Ag2HgSiTe4 in I-4, no. 82 / HSEsol / calculated energy band gap 1.2 eV
LaWN3 in R3c, no. 161 / DFT-HSE06 / formation enthalpy -1.0 eV/atom
ZrSnO3 in R-3, no. 148 / HSE06+D3 / calculated energy band gap 2.8 eV
Zr5C4N in R-3m / DFT-r2SCAN / density ρ 6.67 g/cc / signed distance to the hull of all other phases (positive above) 10 meV/atom / E_coh per atom 7.59 eV/atom / density of states at the Fermi energy 0.16 per eV per atom
O3-NaCrO2 in R-3m / r2SCAN+U / formation enthalpy -2.3 eV/atom; vs lab value: formation enthalpy = -875.3 kJ/mol (298 K)
CsScTe2 in R-3m, (10-11) surface / DFT-r2SCAN / surface energy per unit area 0.3 J/m2
CaSc2O4 in Cmce, no. 64 / a calculation of effective masses (r2SCAN on HSE06's structure, without spin-orbit coupling) / m*_e along the lightest axis 0.57 m_e / maximum directional electron effective mass 0.96 m_e / m*_DOS,e 0.67 m_e / splitting between the lowest and next conduction bands at the conduction band minimum 0.54 eV / minimum energy separation to the next conduction band for states near the CBM 0.49 eV / splitting between the spin-up and spin-down conduction band minima 0.00 eV
Mn3Cu5 in Cmmm, j: 1.0, double counting: fixed, bands: r2scan, kelvin: 600 / r2SCAN+DMFT at 600 K with J = 1 eV and a fixed double counting / relative resistivity variation (assumed scattering rate 1/τ → 0.1/τ) 6 % / thermoelectric power factor S²σ of the paramagnetic phase at 600 K from DMFT 2.1 μW/(cm K²) / electronic thermal conductivity κ_e in the paramagnetic state at 600 K from DMFT 14.2 W/mK
Mg8ZnN6 in P63/mcm / DFT-r2SCAN / κ_L along a at room temperature (BTE, r2SCAN) 5.95 W/mK / component of the lattice thermal conductivity tensor along b at room temperature (DFT-r2SCAN, BTE) 5.95 W/mK / lattice contribution to the c-axis thermal conductivity at room temperature from Boltzmann transport theory at the r2SCAN level 8.43 W/mK / κ-weighted median phonon MFP (r2SCAN, BTE, 300 K) 42.7 nm / average lattice thermal conductivity κ_L at room temperature without isotope scattering (Boltzmann transport equation, r2SCAN) 6.94 W/mK / four-phonon contribution to the total scattering rate of heat-carrying phonons at room temperature (BTE, r2SCAN) 3.7 %
Mg4ZnSe5 in R3m, no. 160 / HSEsol / magnetic moment 0.0 μB per atom
V6O11 in P-1 / r2SCAN+rVV10 / formation enthalpy -2.7 eV/atom; vs lab value: formation enthalpy = -4096.8 kJ/mol (298 K)
Ba3NbO6 in P1, no. 1 / HSE06, on the structure from r2SCAN+rVV10, of the electrons alone, at long wavelengths / birefringence 0.306 / real part of the refractive index 2.054
K2HgSnSe4 in I-42m, no. 121 / r2SCAN's bands fitted to HSE06's (with spin-orbit coupling) / energy gap E_g of the band structure used, at the HSE06+SOC level 2.34 eV
ScHfSb in I4/mmm, no. 139 / r2SCAN, intrinsic part, bands filled at 300 K / r2SCAN SHC 100 ħ/e S/cm / r2SCAN spin Hall conductivity with spin polarization parallel to the spin current 137 ħ/e S/cm
YPdGa in Pnma, no. 62 / G₀W₀@HSE06 with spin-orbit coupling / signed inversion gap at the G0W0 level (negative when bands are inverted) -1.16 eV / G0W0 class margin 1.16 eV
Be2Si2As3P in C2, no. 5 / an optimally tuned hybrid (PBE-based) / tuned short-range Fock exchange fraction α 26.9 % / mean-square spread of the Wannier orbital chosen for optimal tuning 2.96 Å²